Calculations on tetragonal Rb2MnBr4 [I4/mmm] with LDA (remark: not the ground state) yield a net spin moment of 0.71 μB/atom.

With optPBE-vdW, we obtain for orthorhombic CrBrI2 [Amm2] (remark: not the ground state) a net spin moment of 0.75 μB/atom.

With PBEsol, we obtain for trigonal Cs2LiCrH6 [P-3m1] (spins antiparallel between neighbouring (0001) planes) a net spin moment of 0.00 μB/atom.

With PBEsol, we obtain for tetragonal Co9ZnGa2 [P4/mmm] (-1.5% (001) biaxial strain) a net spin moment of 1.04 μB/atom.